{"formula": "HfC", "sg": "Fm-3m", "case": "sodium in an interstitial position (Naᵢ)", "xc": "r2SCAN meta-GGA", "remark": "not checked against measurements", "E_sol(Na) vs. bulk Na [eV]": 8.69}
{"formula": "InGaZnO₄ (amorphous)", "case": "one N2 molecule, energetically preferred site in one glass model, centered 1.25 Å from the nearest atom of the unperturbed network, closest approach N–In at 2.45 Å", "xc": "r2SCAN on r2SCAN+rVV10 geometries", "remark": "not checked against measurements; a learned potential made the glass; bonds of the glass change", "solution energy E_sol (gas-phase reference, negative = bound) [eV]": 1.48}
{"formula": "AuAl₂", "sg": "Fm-3m", "case": "substitutional yttrium impurity at the gold site (YAu), chemical potentials bounded by the elemental phases or spontaneous vacancy formation, competing compounds not considered", "xc": "RPBE on r2SCAN geometries", "remark": "not checked against measurements", "solution energy of Y under Au-rich conditions, relative to bulk Y [eV]": 2.96, "solution energy of Y under Al-rich conditions, relative to bulk Y [eV]": 1.71}
{"formula": "TaN", "sg": "P-6m2", "case": "Zn on Ta's site, rich limits set by the pure elements or spontaneous vacancies, ignoring other compounds", "xc": "r2SCAN meta-GGA", "remark": "not checked against measurements", "solution energy of Zn under Ta-rich conditions, relative to bulk Zn [eV]": 4.25, "solution energy of Zn under N-rich conditions, relative to bulk Zn [eV]": 1.59}
{"formula": "amorphous silicon oxycarbide with 9% C and without H, containing one interstitial Ge atom", "case": "in charge state +2, EF = (E_VBM + E_CBM)/2, averaged over the most favourable site per cell", "xc": "r2SCAN meta-GGA", "remark": "not checked against measurements; the glass is a bond-switching model", "solution energy with bulk germanium as the reference state [eV]": 2.90, "E_sol vs. isolated Ge atom [eV]": -0.98}
{"formula": "IrSi", "sg": "Pnma", "case": "substitutional copper impurity at the silicon site (CuSi), chemical potentials bounded by the elemental phases or spontaneous vacancy formation, competing compounds not considered", "xc": "RPBE on r2SCAN geometries", "remark": "not checked against measurements", "solution energy of Cu under Ir-rich conditions, relative to bulk Cu [eV]": 1.16, "solution energy of Cu under Si-rich conditions, relative to bulk Cu [eV]": 2.49}
{"formula": "MoP", "sg": "P-6m2", "case": "C trapped at a vacancy of Mo, C next to 3 P and 1 Mo, including the vacancy's formation, C taken from CH4 with release of H2, removed Mo referred to the pure element", "xc": "PBEsol on rescaled r2SCAN geometries", "remark": "not checked against measurements", "energy of solution ΔE_sol (ZPE not included) [eV]": 5.82, "ΔE_sol (with r2SCAN ZPE correction) [eV]": 5.30}
{"formula": "an extra Mo atom in amorphous Y2O3", "case": "charge +6, Fermi level at mid-gap, mean over cells' lowest sites", "xc": "HSE06 on r2SCAN geometries", "remark": "not checked against measurements; a learned potential made the glass; the glass settled further in some cells", "E_sol vs. isolated Mo atom [eV]": -3.72}